B3LYP-D4/C-PCM with 12 explicit outer waters gives V(C₅H₇O₂)(H₂O)₄²⁺ (aq) (octahedral, triplet, ligand bound by 2 carbonyl O; ligand, in any protonation state: acetylacetonate) a mean bond length from V to the ligand's carbonyl O of 1.961 Å, a mean bond length from V to water of 2.050 Å, a number of hydrogen bonds donated to the outer waters of 8 and a number of hydrogen bonds accepted from the outer waters of 2.